Computed values

* a-SiO<sub>2</sub> with an OH site density of 4.1 sites/nm², N,N-dimethylaniline adsorbed, 1.45 nm² of surface per supercell: transition-state theory on r2SCAN+rVV10 (remark: not checked against measurements; one patch of a glass that a learned potential made; the slab has a lower form) k<sub>B</sub> T² d ln k<sub>des</sub>/dT for molecular desorption at 250 °C 0.98 eV, log10 of the pre-exponential factor for molecular desorption in s⁻¹ at 250 °C 17.6, log10 of the rate constant for non-dissociative desorption in s⁻¹ at 150 °C 5.9, log10 of the rate constant for non-dissociative desorption in s⁻¹ at 250 °C 8.1, log10 of the rate constant for non-dissociative desorption in s⁻¹ at 350 °C 9.6, log10 of the rate constant for non-dissociative desorption in s⁻¹ at 450 °C 10.7